First-principles data

YPt2Si2 (space group P4/nmm) by DFT-r2SCAN -> magnetization M 0.0 Bohr magnetons per atom
PdF2 (space group Pa-3) by DFT-r2SCAN -> magnetization M 0.0 Bohr magnetons per atom
GdAuSi (space group P-6m2) by DFT-r2SCAN -> magnetization M 2.4 Bohr magnetons per atom
tetragonal BiOBr (space group P4/nmm) by HSEsol -> magnetization M 0.0 Bohr magnetons per atom
Rb2TlInH4 (space group Pmmn) by DFT-HSE06 -> magnetization M 0.0 Bohr magnetons per atom
InBi (space group F-43m) by DFT-r2SCAN -> magnetization M 0.0 Bohr magnetons per atom
CaCO3 (space group Ama2) by PBE0 -> magnetization M 0.0 Bohr magnetons per atom
Ba3LaSb3 (space group Cc) by r2SCAN+rVV10 -> magnetization M 0.0 Bohr magnetons per atom
AuIrTeBr2 (space group P21/m) by r2SCAN+rVV10 -> magnetization M 0.0 Bohr magnetons per atom
CuAu-ordered CuAlSe2 (space group P-4m2) by DFT-r2SCAN -> magnetization M 0.0 Bohr magnetons per atom
SiP2O7 (space group P21/c) by DFT-r2SCAN -> magnetization M 0.0 Bohr magnetons per atom
Nb3O2 (space group P4/mmm) by DFT-r2SCAN -> magnetization M 0.0 Bohr magnetons per atom
PbHfCl6 (space group Amm2) by r2SCAN+rVV10 -> magnetization M 0.0 Bohr magnetons per atom
KMnO2 (space group Pmmn) by DFT-HSE06 -> magnetization M 0.0 Bohr magnetons per atom
Rh3Te4 (space group C2/m) by DFT-PBE -> magnetization M 0.0 Bohr magnetons per atom
Tl3As2Cl9 (space group P-3m1) by r2SCAN+rVV10 -> magnetization M 0.0 Bohr magnetons per atom